ordered Hf0.2Zr0.8C(10-110) surface (No. 166) by the study of adsorption in HSE06 (starting from r2SCAN's structures) -> adsorption energy E_ads of H at the HSE06 level -0.76 eV, energy of adsorption of OH from the Heyd–Scuseria–Ernzerhof (HSE06) functional 0.082 eV, HSE06 adsorption energy of H relative to that of OH -0.84 eV
zinc hafnium titanium oxide Zn12HfTi23O60 (No. 8) by hybrid DFT (HSE06) -> calculated band gap in the presence of spin-orbit coupling 4.47 eV
cesium manganese chloride Cs2MnCl5 (No. 123) by r2SCAN+U+rVV10 -> bulk modulus B 15 GPa
La3Sc5O12 (Ia-3d), V on Sc's site by derived from HSE06, and from the study of a defect (r2SCAN, against HSE06's band edges) -> depth of the V acceptor level from the nearest band edge 0.27 eV
yttrium oxytungstate(013) surface (No. 13) by DFT (r2SCAN) -> surface energy 0.95 J m-2
scandium titanium tin oxide Sc4Ti3SnO14 (No. 166) by DFT (r2SCAN) -> E_form -3.27 eV/atom
wurtzite BeO (P63mc) by DFT (r2SCAN) -> calculated band gap E_g 8.55 eV; vs measured: band gap = 10.6 eV
zinc-blende gallium arsenide, substitutional lead impurity at the gallium site by r2SCAN, against HSE06's band edges -> defect donor level below the conduction band edge 0.17 eV, ionisation energy of the defect's deepest level with respect to the closer band edge 0.17 eV